{"compound": "scandium oxysulfide", "space_group": "P6_3/mmc", "method": "DD-r2SCANH", "difference between the lowest direct and fundamental band gaps (E_dir − E_g) in DD-r2SCANH [eV]": 0.64}
{"compound": "Sc4Ga2O9", "space_group": "P2_1/c", "method": "DD-r2SCANH with spin-orbit coupling", "difference between the lowest direct and fundamental band gaps (E_dir − E_g) in DD-r2SCANH [eV]": 0.00}